{"compound": "cubic scandium oxybromide (ScOBr)", "space_group": "P213, no. 198", "method": "r2SCAN+D4", "density [g cm⁻³]": 4.79, "energy relative to competing phases [meV/atom]": 211}
{"compound": "mullite-type Bi2Fe4O9(110) surface", "method": "r2SCAN+U", "specific surface energy [J/m^2]": 1.00}
{"compound": "orthorhombic TmSc3O6", "space_group": "Pnma, no. 62", "method": "DFT-r2SCAN", "E_f [eV/atom]": -3.81}
{"compound": "rhombohedral Y2Mn3Ni(11-23) surface", "space_group": "R-3m, no. 166", "method": "DFT-r2SCAN", "specific surface energy [J/m^2]": 1.33}
{"compound": "Ag2Ir2O5", "space_group": "P2/m", "method": "DFT-r2SCAN", "density [g cm⁻³]": 10.53, "energy relative to competing phases [meV/atom]": 22, "energy of cohesion [eV/atom]": 4.46, "DOS(EF) [per eV per atom]": 0.44}
{"compound": "orthorhombic MgNi4As3", "space_group": "Imm2, no. 44", "method": "r2SCAN+rVV10", "density [g cm⁻³]": 7.15, "energy of cohesion [eV/atom]": 4.21, "DOS(EF) [per eV per atom]": 0.354}
{"compound": "monoclinic Pd7Se2", "space_group": "P21/c, no. 14", "method": "DFT-r2SCAN", "density [g cm⁻³]": 10.54, "energy relative to competing phases [meV/atom]": 17, "energy of cohesion [eV/atom]": 3.92, "DOS(EF) [per eV per atom]": 0.47}
{"compound": "cubic BaTcO3", "space_group": "Pm-3m, no. 221", "method": "DFT-r2SCAN", "G [GPa]": 104, "elastic modulus [GPa]": 263}
{"compound": "triclinic CrHfNSe2", "space_group": "P-1, no. 2", "method": "r2SCAN+rVV10", "E_f [eV/atom]": -1.37}
{"compound": "hexagonal ThIr3B2", "space_group": "P6/mmm, no. 191", "method": "DFT-r2SCAN", "compression modulus [GPa]": 269}
{"compound": "monoclinic CuMg9O10", "space_group": "C2/m, no. 12", "method": "r2SCAN+U", "density [g cm⁻³]": 3.94, "energy relative to competing phases [meV/atom]": 21}
{"compound": "ThFeC", "space_group": "P42/mmc", "system": "double counting: fixed, bands: r2scan, kelvin: 600", "method": "r2SCAN+DMFT at 600 K with a fixed double counting", "magnetic-ion share of the DMFT DOS at the gap edge where that share is smaller (0 if gapless or if a wide band sets the gap) [%]": 0.00}
{"compound": "monoclinic InAlNbTe5", "space_group": "P21, no. 4", "method": "r2SCAN+rVV10", "density [g cm⁻³]": 5.44, "energy relative to competing phases [meV/atom]": 23, "energy of cohesion [eV/atom]": 3.69}
{"compound": "rhombohedral Ag2GaAlO4", "space_group": "R-3m, no. 166", "method": "DFT-r2SCAN", "volume [Å3/atom]": 10.8}
{"compound": "ferroelectric orthorhombic zirconium oxide", "method": "DFT-PBEsol", "G [GPa]": 104, "elastic modulus [GPa]": 268, "observed": "ZrO2 (monoclinic, P21/c): shear modulus = 96.5 GPa; ZrO2 (phase not stated): Young's modulus = 207 GPa (ceramic, typical value)"}
{"compound": "rhombohedral La4Cu3FeO12", "space_group": "R-3, no. 148", "method": "r2SCAN+U", "G [GPa]": 71, "elastic modulus [GPa]": 187}